r²SCAN gives an O atom (bonded to 2 In, 1 Ga and 1 Zn; 2.80 Å from the defect) at interstitial H (charge -1; as a hydroxyl; nearest metals Ga at 2.5 Å, Ga at 2.7 Å, In at 2.7 Å, Zn at 2.7 Å and Ga at 2.8 Å) in amorphous InGaZnO4 (remark: not checked against measurements; a learned potential made the glass; it may ionize in a larger cell; metals trap two of the electrons, and in HSE06 such forms are almost never as stable as charge +1; includes a lasting rearrangement of the glass; without the cell's charged background, about 0.2 eV higher per unit of positive charge; with the core hole its sign may differ) an initial-state O 1s core-level shift (CLS) from the mean O binding energy in the defect-free film of 0.94 eV and an initial-state oxygen 1s core-electron binding energy minus that of the same atom without the defect of 0.25 eV.